Ir₂VGa (No. 225); r2SCAN; largest atom-resolved magnetic moment 1.70 μ_B; saturation magnetization 0.00 T; abs(P(EF)) 0.0 %; lowest energy among non-FM spin configurations, referenced to FM -20 meV per magnetic atom
LaPdPb (P-62m); r2SCAN; E_form -0.86 eV atom⁻¹
CaGa₄ (No. 12); r2SCAN; calculated bandgap energy 0.00 eV
diarsenic trisulfide (As₂S₃) (No. 185); r2SCAN+rVV10; ρ 3.19 g/cc; energy relative to competing phases 26 meV atom⁻¹; atomization energy per atom 3.22 eV atom⁻¹ [experiment: As2S3 (amorphous): density 3.27 g/cm³ (290 K); As2S3 (phase not stated): cohesive energy 3.32 eV per atom (heats of formation)]